DFT results

formula, space group, theory, total magnetic moment per atom [Bohr magnetons per atom]
cubic sodium copper telluride NaCuTe, "F-43m, #216", GGA-PBE, 0.00
LuP3O9, Cc, r²SCAN, 0.00
SrTa2F12, P2/m, r2SCAN+rVV10, 0.00
monoclinic Li2YScMg2Si3, "Pm, #6", GGA-PBE, 0.00
triclinic Na4(CO3)F2, "P1, #1", r²SCAN, 0.00
rhombohedral gold chromium oxide AuCrO2, "R-3m, #166", r²SCAN, 0.00
Sc5Ni3C6, Pmm2, r²SCAN, 0.00
CoThS3, Cmcm, r²SCAN, 0.00